First-principles data

Crystal & Symmetry & Functional & Result \\
\hline
Sc4TeS & Imma & PBEsol & mean separation ⟨d⟩ between tellurium and its 6 closest neighbors 2.852 angstrom \\
Pb4Sn2S2Te3Se & Cm & PBEsol & mean separation ⟨d⟩ between tellurium and its 6 closest neighbors 3.180 angstrom; mean separation ⟨d⟩ between selenium and its 6 closest neighbors 3.046 angstrom \\
ordered Ba0.2Ca0.8Te & C2/m & HSE06 & mean separation ⟨d⟩ between tellurium and its 6 closest neighbors 3.262 angstrom \\
Pb4Sn4Se2Te3S3 & C2/m & r2SCAN & mean separation ⟨d⟩ between tellurium and its 6 closest neighbors 3.162 angstrom; mean separation ⟨d⟩ between sulfur and its 6 closest neighbors 3.049 angstrom \\
Ca6SeTe4S & C2/m & r2SCAN & mean separation ⟨d⟩ between tellurium and its 6 closest neighbors 3.155 angstrom; mean separation ⟨d⟩ between sulfur and its 6 closest neighbors 2.979 angstrom \\
Pb8Sn2Se6Te3S & Pm & PBEsol & mean separation ⟨d⟩ between tellurium and its 6 closest neighbors 3.184 angstrom; mean separation ⟨d⟩ between sulfur and its 6 closest neighbors 3.007 angstrom \\
Sn2CdTeS2 & Cmcm & r2SCAN & mean separation ⟨d⟩ between tellurium and its 6 closest neighbors 3.060 angstrom \\
Zr5Te2S2 & C2/m & r2SCAN & mean separation ⟨d⟩ between tellurium and its 6 closest neighbors 2.988 angstrom; mean separation ⟨d⟩ between sulfur and its 6 closest neighbors 2.661 angstrom \\
Pb6S2Te3Se & Cm & PBEsol & mean separation ⟨d⟩ between tellurium and its 6 closest neighbors 3.193 angstrom; mean separation ⟨d⟩ between selenium and its 6 closest neighbors 3.078 angstrom \\
Sr8S2Te5Se & Immm & HSE06 & mean separation ⟨d⟩ between tellurium and its 6 closest neighbors 3.270 angstrom \\
Pb4Cd3Te3Se4 & Cm & PBEsol & mean separation ⟨d⟩ between tellurium and its 6 closest neighbors 3.102 angstrom \\
Sr4STe2Se & Cmmm & HSE06 & mean separation ⟨d⟩ between tellurium and its 6 closest neighbors 3.226 angstrom \\
Sr10TeSSe8 & Cmmm & HSE06 & mean separation ⟨d⟩ between tellurium and its 6 closest neighbors 3.190 angstrom \\
Cd5STeSe3 & Cm & r2SCAN & mean separation ⟨d⟩ between tellurium and its 6 closest neighbors 2.991 angstrom; mean separation ⟨d⟩ between selenium and its 6 closest neighbors 2.864 angstrom \\